Task: estimate the HSE06 result for the point defect P<sub>Sb</sub> in Ag<sub>3</sub>SbSe<sub>3</sub> (R-3) (1 of 4 replaced).
Answer: a-axis length 7.521 Å, unit cell dimension c 21.32 Å, average distance from the impurity site to the 6 nearest atoms 2.879 Å and relative change in mean atomic volume 1.260 %

Task: estimate the r2SCAN result for the (110) surface of TaRu5Si4 (P4/mmm) (8.2 Å film).
Answer: electron work function 4.8 eV

Task: estimate the optB88-vdW result for YAuAgAl(110) surface (F-43m) (d<sub>slab</sub> = 9.5 Å) (remark: doubtful: it includes the strain energy of another functional's geometry).
Answer: surface energy per unit area 1.2 J/m^2

Q: What does OFR2 give for RuSn<sub>2</sub> (I4/mcm)?
A: The average DOS within approximately ±0.4 eV of the Fermi level is 0.654 states/eV per atom.